Crystal  Case  Theory  Remark  Total-energy change from separated reactants to separated products [eV]
near-interface Si dangling bond with one Ge and two Si back-bonds under HfO2/SiO2 on Si-strained Si0.75Ge0.25(001)  0.4 Å into the Si0.75Ge0.25 from interface 1, the upper (001) face of Si0.75Ge0.25 against SiO2, total charge 0, reaction: Si• + HCl → Si-Cl + H  RPBE  one path at one site in one model; an end point may not be fully relaxed; not checked against measurements  0.87
a Ga dangling bond (backed by three As) near the interface of Al2O3 on In0.5Ga0.5As(110)  0.8 Å into the In0.5Ga0.5As from interface 2, the lower (110) face of In0.5Ga0.5As against Al2O3, total charge 0, reaction: Ga• + HF → Ga-F + H  RPBE  one path at one site in one model; not checked against measurements  0.94
three-coordinated Ge defect (2 × Ge, 1 × O neighbors) near the interface of Ge(001) with Al2O3  0.3 Å into the Ge from interface 2, the lower (001) face of Ge against Al2O3, total charge 0, reaction: Ge• + HF → Ge-F + H  RPBE  one path at one site in one model; not checked against measurements  2.32
Si DB backed by three Si atoms near the Si(001)/HfO2 interface  0.7 Å into the Si from interface 2, the lower (001) face of Si against HfO2, total charge 0, reaction: Si• + HCl → Si-Cl + H  DFT (r2SCAN)  one path at one site in one model; not checked against measurements  0.36